Simulation summary

PET-OMat-S (machine-learned potential) gives AlB3N4 (space group P-4m2) (-1.5% uniaxial strain along [110]) an average volume per atom of 6.9 Å3/atom. MS-B86bl predicts that TaPt (space group P4/nmm) (+3% biaxial strain in the (100) plane) has an electronic density of states near the Fermi level (within about 0.2 eV) of 0.463 states/eV per atom, an average electron speed at the Fermi level of 5.656 10⁵ m/s, a strain energy of 19.95 meV per atom and an avg. in-plane stress (+ = tension) of 5.881 GPa. PBEsol gives CuRh₂Nb (space group P4/mmm) an electronic density of states near the Fermi level (within about 0.2 eV) of 0.246 states/eV per atom, an average electron speed at the Fermi level of 4.894 10⁵ m/s, a modulus of rigidity (Hill average) of 109.3 GPa, a VRH-averaged elastic modulus E of 285.7 GPa, an elastic tensor component C11 of 351.6 GPa and an elastic tensor component C12 of 169.0 GPa. SOGGA gives Cu₄CaP₂ (space group R3̄m) an average volume per atom of 14.2 Å3/atom. PBEsol gives CdHg2Zn2Se5 (space group I-4m2) (+1% biaxial strain in the (001) plane) an average volume per atom of 26.1 Å3/atom. PBEsol gives Al₅InPAs₅ (space group Pmm2) an average volume per atom of 23.3 Å3/atom. PBEsol gives Pb2MgS3 (space group P-3m1) a ΘD (elastic) of 262.9 K. PET-MAD-S 1.6 (machine-learned potential) predicts that ZnO (zinc monoxide) (space group P6₃mc) (-1% biaxial strain in the (11-20) plane) has a lowest zone-centre optic mode frequency (negative when imaginary) of 29.07 cm⁻¹. HSE06 gives MgSe2 (space group C2/m) a theoretical electronic band gap of 0.78 eV. MACE-MPA-0 (machine-learned potential) gives HfSi₂O₆ (space group Cm) an enthalpy of formation of -2.89 eV/atom. PBEsol gives YRa₂PO₆ (space group Fm3̄m) a ΘD (elastic) of 459.6 K. MACE-MPA-0 (machine-learned potential) gives HgZn₃S₃Se (space group Amm2) an enthalpy of formation of -0.62 eV/atom.